First-principles data

TaSbO5 (I4mm)
functional: optB88-vdW
mean electron mass: 0.85 electron masses

ScCu2InO4 (P-3m1), +2% uniaxial strain along [1-100]
functional: GGA-PBE
mean electron mass: 0.49 electron masses

w-boron nitride (No. 186), uniaxially strained by -1.2% along [1-100]
functional: GGA-PBE
mean electron mass: 0.42 electron masses

Mg2SnGeO6 (No. 146)
functional: GGA-PBE
mean electron mass: 0.27 electron masses

SnCdO2 (No. 39)
functional: DFT-LDA
mean electron mass: 1.45 electron masses

Rb2BiNbO6 (No. 225)
functional: r²SCAN
mean electron mass: 0.24 electron masses

GaAlO3 (No. 161), at p = 5 GPa
functional: GGA-PBEsol
mean electron mass: 0.34 electron masses

löllingite-type ruthenium diarsenide, uniaxially strained by -1.5% along [010]
functional: GGA-PBE
mean electron mass: 0.72 electron masses

Cs2Au2I3Cl3 (No. 42), uniaxially strained by -2.4% along [001]
functional: GGA-PBE
mean electron mass: 0.27 electron masses

InGa3Se2S2 (P3m1), +2% uniaxial strain along [11-20], other dimensions held
functional: DFT-LDA
mean electron mass: 0.11 electron masses

Ba2HgMgO4 (No. 123)
functional: GGA-PBEsol
mean electron mass: 1.05 electron masses

WMoS2Se2 (No. 164), uniaxial ε_[1-100] = +1%, ε_⊥ = 0
functional: PBE+D3(BJ)
remark: doubtful: the gap is so narrow that the bands may be inverted
mean electron mass: 0.67 electron masses